Task: estimate the GGA-PBEsol result for the (001) surface of Ce2S3 (cerium(III) sulfide) (No. 62) (7.6 Å thick film).
Answer: mean nearest-neighbor separation 2.744 Å, separation of the film's two opposite outermost atomic planes 7.011 Å and minimum interatomic distance 2.714 Å

Task: estimate the MACE-MPA-0 (machine-learned potential) result for a neutral magnesium vacancy in MgV2Pd9 (No. 123) (48-atom supercell, referenced to the pure elements).
Answer: formation enthalpy 2.92 eV

Task: estimate the r²SCAN result for TaNb2W2Mo(010) (No. 65) (11.4 Å thick film).
Answer: DOS near EF (about ±0.2 eV) 0.782 states/eV per atom

Q: What does r²SCAN give for ZrZn3 (No. 194)?
A: The a is 5.857 Å and the lattice constant c is 4.311 Å.

Task: estimate the r²SCAN result for a neutral phosphorus vacancy (next to 2 Al and 2 Ga) in GaAl2P2As (No. 8) (36-atom supercell, referenced to the pure elements).
Answer: formation enthalpy 4.23 eV

Task: estimate the LDA result for the (100) surface of ZrTi3N4 (I4/mmm) (4.3 Å film).
Answer: vacuum work function 2.88 eV

Q: What does GGA-PBEsol give for a neutral gold vacancy in BaMgAu2Ga (No. 119) (25-atom supercell, referenced to the pure elements)?
A: The formation enthalpy is 1.45 eV.

Q: What does GGA-PBEsol give for Mn2B (dimanganese boride) (No. 140)?
A: The a is 5.012 Å, the lattice constant c is 4.062 Å, the mass per unit volume is 7.855 g/cc, the mean nearest-neighbor separation is 2.106 Å and the minimum interatomic distance is 2.031 Å.
In experiments on it, a = 5.148, c = 4.208 Å (CuAl2 type, X-ray diffraction) and the density is 7.18 g/cm³ (tetragonal, theoretical density).

Task: estimate the HSE result for substitutional arsenic on the germanium site in YNi2GeP (No. 107) (1 out of 5).
Answer: DOS near EF (about ±0.4 eV) 0.295 states/eV per atom

Task: estimate the r²SCAN result for Cd2SiGeO6 (No. 146).
Answer: mixing energy relative to CdSiO3 and CdGeO3 in the R-3 structure 5.236 meV/atom

Q: What does HISS give for the (001) surface of Ti5TaRu6 (Immm) (6.5 Å film)?
A: The vacuum work function is 4.57 eV.

Q: What does r²SCAN give for a neutral chromium vacancy in CrSi2 (chromium disilicide) (No. 70) (36 atoms per supercell)?
A: The mean radial displacement of the defect's first coordination shell (positive outward) is -0.041 Å and the maximum atomic displacement in the host lattice is 0.089 Å.

Task: estimate the AM05 result for the (100) surface of BaRu2Ge2 (Fddd) (9.5 Å film).
Answer: vacuum work function 3.24 eV

Task: estimate the MACE-MPA-0+D3(BJ) (machine-learned potential) result for substitutional antimony on the selenium site (site 1 of 3) in Hg5ZnS3Se3 (No. 156) (1 out of 9).
Answer: energy of substitution 1.14 eV

Task: estimate the HSE06+D3 result for In4Sb4SeS3 (No. 8).
Answer: calculated E_gap 1.49 eV

Task: estimate the r2SCAN+SOC result for a neutral barium vacancy in Ba2Au3Sn4As (No. 115) (30-atom supercell, referenced to the pure elements) (remark: doubtful: it includes the strain energy of another functional's geometry).
Answer: formation enthalpy 3.73 eV

Task: estimate the HSE result for the (10-10) surface of KBiS2 (potassium bismuth sulfide) (No. 164) (3.5 Å thick film) (remark: doubtful: it includes the strain energy of another functional's geometry).
Answer: surface energy 0.51 J/m²

Q: What does HSE06+D3 give for an ultrathin sheet of SnPtS2Se2 (No. 12) (2L)?
A: The mean nearest-neighbor separation is 2.450 Å, the distance between the outermost atomic planes is 8.889 Å and the mean layer spacing is 5.892 Å.

Task: estimate the GGA-PBEsol result for CsLaTe2 (No. 166).
Answer: bulk modulus B0 27 GPa

Q: What does r²SCAN give for neutral interstitial boron in Co3Pd (No. 123) (32 atoms per supercell)?
A: The DOS near EF (about ±0.4 eV) is 0.844 states/eV per atom, the electron spin polarization in an energy window around EF is -68.39 % and the largest single-site spin moment (m_max) is 2.087 μB.

Q: What does r²SCAN give for Fe3B2 (No. 71)?
A: The DOS near EF (about ±0.4 eV) is 0.513 states/eV per atom, the electron spin polarization in an energy window around EF is -44.63 % and the largest single-site spin moment (m_max) is 2.275 μB.

Q: What does r²SCAN give for Si substituting for C (site 8 of 8) in Ta5Ti3C8 (R3m) (4.17% Si)?
A: The DOS near EF (about ±0.4 eV) is 0.286 states/eV per atom.

Q: What does SevenNet-l3i5 (machine-learned potential) give for Mg2AgGaSe3S (Cm)?
A: The bulk modulus B0 is 48 GPa.

Task: estimate the r²SCAN result for scheelite-type lutetium orthovanadate(101) (No. 88) (9.0 Å thick film).
Answer: calculated E_gap 3.31 eV
In experiments on bulk LuVO4 (I41/amd), the band gap is 3.8 eV (single crystal).

Task: estimate the r²SCAN result for a neutral native nickel interstitial in Pd3NiSe4 (No. 84) (32-atom supercell, referenced to the pure elements).
Answer: formation enthalpy 1.07 eV

Q: What does r2SCAN-L give for Si substituting for Mo in MoAl5 (C2/c) (1 in 6)?
A: The DOS near EF (about ±0.4 eV) is 0.352 states/eV per atom.

Task: estimate the GGA-PBEsol result for substitutional nickel on the iridium site (site 2 of 2) in V3MnIr4 (No. 65) (1 out of 16).
Answer: a 7.249 Å, lattice parameter b 7.638 Å, lattice constant c 3.797 Å, average distance from the dopant site to its 12 nearest neighbors 2.619 Å and ΔV_atom/V_atom -0.886 %

Q: What does r²SCAN give for substitutional bismuth on the hafnium site in Ba3Hf2ZrO9 (No. 164) (1 out of 6)?
A: The net spin magnetisation per cell is 1 μB and the largest single-site spin moment (m_max) is 0.180 μB.

Task: estimate the r²SCAN result for a neutral gold vacancy in ZrAuInSn (No. 47) (32-atom supercell, referenced to the pure elements).
Answer: formation enthalpy 0.85 eV

Task: estimate the HSE result for a neutral tellurium-on-yttrium antisite (next to 3 Ge and 3 Te) in Y8GaGe3Te4 (No. 166) (32 atoms per supercell).
Answer: DOS near EF (about ±0.4 eV) 0.292 states/eV per atom

Q: What does r²SCAN give for substitutional yttrium on the barium site (10-fold site) in BaBS3 (No. 1) (1 out of 6)?
A: The a is 4.330 Å, the lattice parameter b is 6.729 Å, the lattice constant c is 9.201 Å, the average distance from the dopant site to its 10 nearest neighbors is 2.970 Å and the ΔV_atom/V_atom is -5.090 %.

Task: estimate the HSE result for substitutional phosphorus on the sulfur site in Na2BeS2 (No. 15) (1 out of 12).
Answer: a 8.138 Å, lattice parameter b 11.28 Å, lattice constant c 5.504 Å, average distance from the dopant site to its 2 nearest neighbors 2.192 Å and ΔV_atom/V_atom 0.997 %